conversion of adsorbed Mo((CH3)3CN)2(N(CH3)2)2 into Mo((CH3)3CN)2(CH3NCH2)(N(CH3)2)* plus adsorbed H on Mo(321), NH precoverage 9.0 nm⁻², 1.67 nm² cell
functional: RPBE//rev-vdW-DF2
remark: the layer rearranges into a higher form than its reference, and a lower one may exist; the search may have missed a lower arrangement of the layer; any barrier to entering the layer is left out
transition-state energy relative to the gas-phase reactant: 1.39 eV